First-principles data

Ba2Au3SnSb4 in C222, Y substituting for Ba, 1 in 6
functional: r2SCAN
mean dopant-site bond length (CN = 18): 3.839 angstrom
volumetric strain based on volume per atom: 0.371 %

tetragonal yttrium tetraboride in P4/mbm, tetragonal, vanadium at the Y position, substitution level 1/8
functional: PBEsol
remark: doubtful: the result may have an error that comes from the set-up or the analysis
mean dopant-site bond length (CN = 18): 2.811 angstrom